r²SCAN+rVV10 shifted to the HSE06 gap run on Na2WS4 [No. 121] finished: RI (long-wavelength limit) = 2.33, optical permittivity ε_opt = 5.44, RI at 589 nm = 2.70, birefringence in the long-wavelength limit = 0.003, birefringence (λ = 589 nm) = 0.045, photon energy hν at the 1 per micron onset of direct absorption = 2.16 eV
r2SCAN run on Zr3Co2PtAl3 [No. 189] finished: interband contribution to ε_2 at 0.5 eV = 38, interband contribution to ε_2 at 0.75 eV = 16, interband contribution to ε_2 at 1 eV = 22, interband contribution to ε_2 at 1.25 eV = 27, interband contribution to ε_2 at 1.5 eV = 31, interband contribution to ε_2 at 2 eV = 30
r2SCAN run on Ca4Cu5Sn3 [Cm] finished: plasma frequency ω_p = 2.63 eV, r.m.s. Fermi speed = 4.32 ×10⁵ m/s, ρ_0 × λ = 36.6 ×10⁻¹⁶ Ω m², minimum plasma frequency = 1.74 eV, largest principal plasma frequency = 3.40 eV, resistivity scaling figure of merit ρλ for the best axis = 22.5 ×10⁻¹⁶ Ω m²
r²SCAN+rVV10 shifted to the HSE06 gap run on Rb3NdTm2Se6 [No. 12] (remark: 4f levels left out) finished: photon energy hν at the 1 per micron onset of direct absorption = 3.44 eV, calculated optical absorption onset relative to E_g = 0.74 eV, photon energy hν at the 10 per micron onset of direct absorption = 3.56 eV, direct absorption coefficient at 589 nm = 0.00 per μm, maximum theoretical PV efficiency for a 0.5-micrometer-thick absorber (direct absorption only) = 1.3 %